Computed values

| Formula | Theory | Remark | Result |
|---|---|---|---|
| α-CaF2(110)/tetragonal CdZnTe2(100) [zincblende (110)] | r2SCAN+rVV10 with HSE06 band edges | - | ΔE_v (film relative to the substrate) -4.72 eV; ΔE_c (film relative to the substrate) 3.25 eV |
| RhTe2–monolayer MoSe2 interface | r2SCAN+rVV10 with HSE06 band edges | this method failed a lab check: a barrier's change between two contacts, against spectra | n-type barrier height 1.012 eV; p-type barrier height 0.793 eV |
| Ag(111) on CoSi2(111) (fluorite structure) | r2SCAN+rVV10 | - | separation work 2.40 J/m^2; metal–substrate work of adhesion W_a (not exceeding 2σ_metal) 2.40 J/m^2; Young contact angle θ_Y 21 deg; film–substrate separation 2.13 Å |
| ZnO(10-10) contacted by Ni3Ge | r2SCAN with HSE06 band edges | this method failed its lab check | n-type barrier height 0.00 eV; p-type barrier height 2.50 eV |
| Pu2C3-type Y2C3(100)/orthorhombic CaAg(001) interface | r2SCAN+rVV10 | - | ideal work of separation (W_sep) 1.63 J/m^2; shortest interatomic distance across the interface 2.40 Å; contact potential difference -0.35 eV |
| orthorhombic ZrPtGe(001)/tetragonal Nd2O2Te(101) interface | r2SCAN+rVV10 | - | shortest interatomic distance across the interface 2.08 Å; interface dipole barrier 1.86 eV |
| crystalline Ir3Ni/a-HfO2 interface, with 4.5 O/nm² at the interface | r2SCAN meta-GGA | a learned potential made the glass | work function of the separated electrode 6.158 eV; unrelaxed work of separation 1.679 J/m^2 |
| orthorhombic PtGe2(110)/hexagonal MoS2(0001) interface | r2SCAN+rVV10 | - | shortest interatomic distance across the interface 2.84 Å; interface dipole barrier -0.34 eV |